{"formula": "a single Ru adatom on Cu(100) with Cr in a quarter of its top layer", "xc": "transition-state theory on PBEsol", "remark": "not checked against measurements; a lower route may have been missed; a lower site may have been missed; functionals disagree on its spin; the added element's arrangement is assumed; the prefactor is assumed, and may be tenfold off", "rate constant kex(25 °C) per path for exchange with a surface atom [s⁻¹]": 0.049, "rate constant kex(100 °C) per path for exchange with a surface atom [s⁻¹]": 31, "rate constant kex(250 °C) per path for exchange with a surface atom [s⁻¹]": 48000, "rate constant kex(400 °C) per path for exchange with a surface atom [s⁻¹]": 2.9e+06}